DFT results

G0W0@r2SCAN predicts that Al₂InN₃ [Cmc2₁] has a calculated excess of the least direct gap over the band gap by G0W0, before the exciton of 0.00 eV.